Calculated properties

r2SCAN+rVV10 run on orthorhombic MgZn2Te3 (Imm2) finished: Debye mean of the sound speeds = 2.20 km/s, highest sound speed in any direction = 4.09 km/s, lowest sound speed in any direction = 1.56 km/s, acoustic impedance of a polycrystal = 19.1 MRayl, least lattice thermal conductivity at 300 K by Cahill's model = 0.43 W/(m K)
r2SCAN+U run on LiNiNbO4 (P4322) finished: free path beyond which half of the heat is carried at 300 K by the Boltzmann equation in r2SCAN+U = 39.2 nm, share of the heat-carrying phonons' scattering that is by four-phonon collisions at 300 K by the Boltzmann equation in r2SCAN+U = 5.0 %
DFT (r2SCAN) run on cubic calcium monoaluminate (Fd-3m) finished: density = 3.49 g/cm³, energy above competing phases = 148 meV/atom, cohesive energy = 6.13 eV/atom [experimental value: CaAl2O4 (monoclinic, P21/c): density 2982 kg/m³, or 2.982 g/cm³]
r2SCAN, with independent particles run on orthorhombic PrGa4 (Imma) finished: film's extinction coefficient k at 193 nm = 2.45, film's refractive index n at 193 nm = 0.68
DFT (r2SCAN) run on Hf3Ti2Al3 (P63/mcm), (0001) surface finished: surface energy = 1.99 J/m2
rev-vdW-DF2 run on hexagonal TaMoSe4 (P-6m2) finished: density = 7.76 g/cm³, energy above competing phases = 19 meV/atom, states at Fermi level = 0.47 per eV per atom
r2SCAN+rVV10 run on AgIn2AsTe2 (Cc) finished: volume = 31.6 Å³/atom
r2SCAN+U run on triclinic Na5Mg3Sb2O10 (P1) finished: static dielectric constant = 11.1